When iodine in an interstitial position in nickel monoaluminide in Pm-3m (I pushes one Al aside and takes its lattice position, HI/H2 atmosphere at 1 bar of each gas, barring compound formation) is calculated with PBEsol on rescaled r2SCAN geometries (remark: not checked against measurements; the lowest interstitial has a host atom off its site, which may take a high barrier to reach; the small cell strains the interstitial, raising its energy), the common logarithm of the equilibrium I-to-host atom ratio in solid solution at 100 °C is -124.9, the common logarithm of the equilibrium I-to-host atom ratio in solid solution at 400 °C is -70.8 and the common logarithm of the equilibrium I-to-host atom ratio in solid solution at 800 °C is -45.7.